DFT results

Ag₃F₂ (P6₃/mmc, no. 194) | r2SCAN meta-GGA | formation energy per atom: -1.0 eV per atom
CuLuO₄Zn₂(101̄4) slab (R3̄m, no. 166) | r2SCAN meta-GGA | E_vac − E_VBM: 4.6 eV
CLiN₂Na₂ (P4/nmm, no. 129) | r²SCAN+rVV10 | theoretical energy gap: 0.0 eV
Al₃BiTe₆ (C2/m, no. 12) | r²SCAN+rVV10 | formation energy per atom: -0.4 eV per atom
Ba₃Bi₄Hf₄K₅O₂₄ (P4̄3m, no. 215), neutral O vacancy (V(O)), O-rich | r2SCAN meta-GGA | formation enthalpy: 0.2 eV
NiAg4Sn4 (P-6m2) | r2SCAN meta-GGA | shear modulus: 29 GPa | Young modulus: 77 GPa
magnesium aluminate (MgAl₂O₄) (Imma, no. 74) | TASK | TASK-calculated energy separation between the lowest direct gap and the fundamental gap: 0.00 eV
Sc3AlO6 (Ia-3) | HSE06 hybrid DFT | theoretical energy gap: 4.8 eV